compound; theory; remark; result
the gas-phase reaction MoHBr3 → MoBr2 + HBr; r2SCAN-D4//ωB97M-V; "not checked against measurements; the products need a change of spin"; enthalpy of activation, ΔH‡, at T = 298 K for one step 272.1 kJ/mol
gas-phase reaction TiCp(OiPr)3 → TiCp(OH)(OiPr)2 + propene; ωB97M-V//PBE0-D3(BJ); not checked against measurements; "enthalpy of activation, ΔH‡, at T = 298 K for one step 245.1 kJ/mol; GTS − G_reactants at 298 K and 1 bar, single step 246 kJ/mol; GTS − G_reactants at 500 K and 1 bar, single step 245 kJ/mol; GTS − G_reactants at 700 K and 1 bar, single step 245 kJ/mol"